At the HSE06 level, C12H14CdCl2N2 in P2_1/c, no. 14 shows a calculated energy gap of 4.73 eV.
At the r²SCAN level, NbFe3B2 in Cmmm, no. 65 shows an average partial charge on niobium by Bader partitioning of 1.24 e, an average partial charge on iron by Bader partitioning of 0.03 e and an average partial charge on boron by Bader partitioning of -0.66 e.
According to r2SCAN+rVV10, PdS2Cl6 in P-1, no. 2 has an average partial charge on palladium by Bader partitioning of 0.58 e, an average partial charge on sulfur by Bader partitioning of 0.53 e and an average partial charge on chlorine by Bader partitioning of -0.27 e.
At the r2SCAN+rVV10 level, PbBi4S7 in Cm, no. 8 shows a conduction-band effective mass along b of 0.14 m0, an electron effective mass in a direction tilted 5 degrees from the a axis of 0.24 m0 and an electron effective mass in a direction tilted 5 degrees from the perpendicular to the ab plane of 1.4 m0.
According to r²SCAN, La6Pd5Ag in Immm has a free-carrier plasma energy without interband screening of 4.62 eV, an unscreened plasma energy (minimum over polarisation directions) of 4.19 eV, a lowest bulk plasmon energy of 10.61 eV, a solar absorptance α_s (opaque) of 45 %, a daylight transmittance of a 10 nm film of 23 % and a bandwidth of hyperbolic dispersion of 0.00 eV.
According to r²SCAN, Ti8In4BN3 in P-3m1, no. 164 has an average Bader volume of Ti of 10.5 Å³, an average Bader volume of In of 25.5 Å³, an average Bader volume of B of 14.5 Å³ and an average Bader volume of N of 12.2 Å³.
At the r²SCAN level, LaRhAs2 in R-3m, no. 166 shows a solar absorptance α_s (opaque) of 49 %, a daylight transmittance of a 10 nm film of 26 %, a bandwidth of hyperbolic dispersion of 0.00 eV and an average interband ε₂ between 800 and 2500 nm of 31.
At the r²SCAN level, K3HgF7 in Cm shows an effective hole mass along a direction 15° from the a axis of 9.9 m0 and a hole mass along the b-axis of 9.9 m0.
According to r²SCAN, ZnAl2Se4 in I-42m, no. 121 has an energy separation ΔE to the next valence band of 0.00 eV.
At the r²SCAN level, Fe2MnGa in I4/mmm, no. 139 shows an electric field gradient V_zz at Fe of 3.41 ×10²¹ V/m², a η of the EFG at Fe of 0.00, an electric field gradient V_zz at Mn of -5.71 ×10²¹ V/m², a η of the EFG at Mn of 0.00, a magnitude of the Mn quadrupole coupling constant of 45.6 MHz and a highest Mn NQR frequency of 13.7 MHz.
At the r²SCAN level, Sc3NiPd2 in P-3m1 shows a heat of formation of -0.75 eV atom⁻¹.
According to r²SCAN, Y2ScAuO in P4/mmm, no. 123 has a local magnetic moment on Sc of 0.05 μB.